Computed values

Within PBEsol with a finer k-mesh on r2SCAN+rVV10 geometries, a shorted capacitor of polar (Pca21) Hf0.5Zr0.5O2 (111) between Rh(111) electrodes (6 cation planes thick, ordered alloy, fcc Rh strained to fit the film, abrupt single-domain model, polarization counted from cubic fluorite, polarized from bottom to top, with one O vacancy just under cation plane 6 from the bottom (by its place in the cubic fluorite), on a site that is fourfold in the bulk, one per 45 Å², neutral cell) (remark: not checked against measurements; includes a slide or shear of the stack) is found to have a ΔE_vac (ref. O₂, 0 K, uncorrected) of 5.10 eV. Within LDA on r2SCAN+rVV10 geometries, a shorted capacitor of wurtzite AlN (0001) between W(110) electrodes (8 cation planes thick, bcc W strained to fit the film, abrupt single-domain model, polarized from bottom to top, with one N vacancy in the layer of cation plane 3 from the bottom, one per 42 Å², neutral cell) (remark: not checked against measurements) is found to have a ΔE_vac (ref. N₂, 0 K, uncorrected) of 5.81 eV.